## tetragonal SnO₂ (P42/mnm) with 6.25% of the Sn atoms replaced by Zr (1.7×10²¹ cm⁻³), neutral dopants arranged periodically, fixed undoped r2SCAN cell, without spin-orbit interaction
r²SCAN results
remark: not checked against measurements
electron–dopant coupling strength (RMS matrix element × cell volume, Δk = 0.82 Å⁻¹, 1.90 eV from the CB edge): 47 eV Å³

## Ia-3 In₂O₃ with 9.5×10²⁰ W atoms/cm³ occupying 3.12% of the In positions, neutral dopant in a periodic supercell, site coordinated by 6 O, undoped r2SCAN lattice parameters, site symmetry 2, without SOC
HSE06 on r²SCAN geometries results
remark: not checked against measurements; another form is close in energy, and other methods may prefer it
electron–dopant coupling strength (RMS matrix element × cell volume, Δk = 0.62 Å⁻¹, 1.21 eV from the CB edge): 39 eV Å³